Simulation summary

ring-C6 adsorbed on Al-terminated Al3Ta(110), ring-C6: a ring of bare carbon atoms by RPBE//rev-vdW-DF2 (remark: the same calculation in rev-vdW-DF2 missed its lab check) -> formation energy w.r.t. CH₄(g) + H₂(g) 14.05 eV
the aqueous equilibrium [Hf(OH)6]²⁻ + C3H4O4 ⇌ [Hf(C3H2O4)(OH)4]²⁻ + 2 H2O, ligand, in any protonation state: malonate by r2SCAN-D4/SMD//B3LYP-D4 with no outer waters (remark: not checked against measurements, and ωB97M-V/SMD's mean absolute error on binding constants is 8.1 log units) -> log K at 25 °C 21.6
amorphous multicomponent oxide with In, Ga and Zn cations in a mole ratio of 1:3:2, O atom (bonded to 1 In, 1 Ga and 2 Zn; 2.96 Å from the defect) at an O vacancy holding two H (charge +2; as one H on metal and a hydroxyl; the missing O was bonded to 2 Ga and 1 Zn; nearest metals Ga at 1.7 Å, Zn at 1.9 Å, Ga at 2.5 Å, Ga at 3.1 Å and In at 3.5 Å) by HSE06 on r2SCAN geometries (remark: such values missed their lab check; a learned potential made the glass) -> nuclear quadrupole coupling constant C_Q of ¹⁷O -4.56 MHz
pseudomorphic Mg on bare TaC(100) by rev-vdW-DF2 (remark: the same calculation in r2SCAN+rVV10 missed its lab check on wetting) -> energy per atom to add ML 1, referenced to strain-free bulk metal (negative if wetting) -0.28 eV, layer 2 addition energy per atom, relative to the equilibrium bulk metal -0.04 eV, layer 3 addition energy per atom, relative to the equilibrium bulk metal 0.03 eV, change in surface energy on adding the first monolayer, relative to the bulk metal -0.46 J/m^2, −E_ads per atom for the first monolayer, relative to free atoms (positive = bound) 1.66 eV
Pd + Tl system (two neutral atoms in free space), lowest electronic state found, unrestricted calculation by scalar-relativistic r2SCAN -> Nα − Nβ at R = 1.6 Å 1, Nα − Nβ at R = 1.8 Å 1, Nα − Nβ at R = 2 Å 1, Nα − Nβ at R = 2.2 Å 1, Nα − Nβ at R = 2.4 Å 1
aqueous cleavage of the Si-Ge bond of Si(OSiH3)2(GeH3)-GeH3 (a cluster model of SiGe under its native oxide) by HF, 3 additional explicit water molecules, 1 M etchant, associative mechanism by r2SCAN-D4/SMD//B3LYP-D4 (remark: this method missed its lab check) -> complexation free energy at 25 °C (reactant complex minus separated reactants) 28.3 kJ/mol, free energy of activation from the separated reactants to the first transition state at 25 °C (Si–F bond formation with 2 hydrogen transfers) 43.7 kJ/mol, free energy of intermediate 1 (adduct) at 25 °C with respect to the separated reactants 43.7 kJ/mol, relative free energy of TS2 at 25 °C (Si-Ge cleavage, separated reactants taken as zero) 59.7 kJ/mol, ΔG(IM2) relative to isolated reactants (bond cleaved, new group on central atom, T = 25 °C) 31.6 kJ/mol, relative free energy of the product complex (PC) at 25 °C, with the sum of the isolated reactants set to zero -74.7 kJ/mol
Cs + Os system (two neutral atoms in free space), lowest electronic state found, unrestricted calculation by scalar-relativistic r2SCAN -> spin-squared expectation value ⟨S²⟩ at 1.5 Å 0.76, spin-squared expectation value ⟨S²⟩ at 1.6 Å 0.75, spin-squared expectation value ⟨S²⟩ at 1.8 Å 0.75, spin-squared expectation value ⟨S²⟩ at 2 Å 0.76, spin-squared expectation value ⟨S²⟩ at 2.2 Å 3.81, spin-squared expectation value ⟨S²⟩ at 2.4 Å 3.81
monoclinic ZrO₂, Fe_Zr defect by HSE (remark: this method missed its lab check on levels) -> zero-phonon line for hole capture in charge state -2 3.46 eV, reorganization energy for hole capture by the q = -2 defect 0.94 eV, mean energy of the phonons coupled to hole capture by a centre of charge -2 71 meV, lower limit of the Huang-Rhys parameter for hole capture at q = -2 13.3, classical nonradiative hole-trapping barrier (defect charge -2 before capture) 1.69 eV, peak photon energy emitted if hole capture by the -2 charge state is radiative 2.52 eV
HfZrO4 (P21), interstitial F, an ordered alloy by DD-RSH-CAM (remark: a lower state may be missing; the guest may have taken a host atom's site; a charge may not be stable; the carriers may be the host's own; this method missed its lab check) -> (+3/+2) triple donor level above the valence band 1.02 eV, (+3/+2) triple donor level below the conduction band 5.72 eV, (+2/+1) double donor level above the valence band 1.24 eV, (+2/+1) double donor level below the conduction band 5.50 eV
polar orthorhombic (Pca21) Hf₀.₅Zr₀.₅O₂ with Sr on 3.12% of the cation sites and compensating vacancies on 1.56% of the O sites, single-domain (001) epitaxial film at -1% in-plane biaxial strain, single Zr₁₆Hf₁₅SrO₆₃ SQS, 1 ∥ long axis, 3 ∥ polarization defined relative to the fluorite phase by GGA-PBEsol (remark: not checked against measurements) -> out-of-plane d33,f of a substrate-clamped film -3.03 pm/V
V + Co system (two neutral atoms in free space), lowest state found, referenced to the free atoms by scalar-relativistic r2SCAN (remark: not checked against measurements) -> interatomic potential at 0.2 Å 11396.7 eV, interatomic potential at 0.25 Å 6921.9 eV, interatomic potential at 0.3 Å 4431.5 eV, interatomic potential at 0.35 Å 2991.5 eV, interatomic potential at 0.4 Å 2115.1 eV, interatomic potential at 0.45 Å 1534.2 eV
amorphous SiO₂ film surface with an areal OH density of 4.1/nm², (cyclopentadienyl)tris(dimethylamido)hafnium adsorbed on a full inhibitor layer of trimethoxy(phenyl)silane (bound by SiPh(OMe)3 + H* → SiC8H11O2* + CH4O; 2.1 per nm²), less one molecule per cell,, 1.45 nm² surface unit cell, gas-phase pressure of 10 Pa by transition-state theory on optB88-vdW//r2SCAN+rVV10 (remark: not checked against measurements; one patch of a glass that a learned potential made; the reference layer relaxed to a lower form; the slab has a lower form; with estimated vibrations) -> log10 of the fractional coverage of physisorbed or chemisorbed intact molecules in equilibrium with the gas at 250 °C, not counting reactions -2.0